Computed values

Calculations on SnCd2Pd3Gd3 in Amm2 with PET-OMat-S (machine-learned potential) yield an E_form of -0.8 eV per atom. With GGA-PBEsol, we obtain for the (101) face of Sn2Nb in I4/mcm (film 8.6 angstroms in thickness) an E_vac − E_F of 4.3 eV. Calculations on the (100) surface of TiRh2Sn in I4/mmm (4.1 Å film) with r²SCAN yield a DOS near E_F (about ±0.2 eV) of 0.936 states/eV per atom. Calculations on the (11-20) surface of Co2AgAl4 in R3m (4.2 Å film) with r²SCAN yield an E_vac − E_F of 4.3 eV. With TM, we obtain for the (100) face of Al2GaN3 in I-4m2 (film 9.4 angstroms in thickness) a VBM depth below vacuum of 5.7 eV. Calculations on the (11-20) surface of Ir2Rh7 in P-31m (4.6 Å film) with GGA-PBEsol yield a surface energy γ of 2.9 J m⁻². With HSE, we obtain for a 2D sheet of Zr2HfS3Se3 (remark: doubtful) a VBM depth below vacuum of 6.4 eV. With r2SCAN-L, we obtain for a neutral O-site vacancy (V_O) in NbSc3O in Pm-3m (40 atoms/cell) a DOS near E_F (about ±0.4 eV) of 1.084 states/eV per atom.